Simulation summary

We ran PBEsol on r²SCAN+rVV10 geometries on perovskite (BaZrO$_3$)_8 containing 1 Zr-site Y and 1 O-site F (lowest arrangement found, stress-free, space group Cm, pseudocubic axes a ≤ b ≤ c) (remark: not checked against measurements) and found that its mean Z*$_{aa}$(Y) is 3.80 e, its average Born effective charge of Y along the b axis is 4.71 e, its average dynamical effective charge of yttrium in the c direction is 4.71 e, its mean Z*$_{aa}$(O) is -2.78 e, its average Born effective charge of O along the b axis is -2.91 e and its average dynamical effective charge of oxygen in the c direction is -2.91 e.